Calculations on CaPd6As4 (P-6m2) with DFT (r2SCAN) yield a lattice parameter a of 7.390 angstrom and a lattice constant c of 3.933 angstrom.